Calculated properties

According to PBEsol, Mg transport along the (11-22)/[1-100] symmetric tilt grain boundary in hexagonal close-packed Ru (remark: the same calculation in r2SCAN missed its lab check) has an Em(Mg_Ru–V_Ru) along [1-100] of 2.37 eV and an Em(Mg_Ru–V_Ru) along [11-2-3] of 1.80 eV.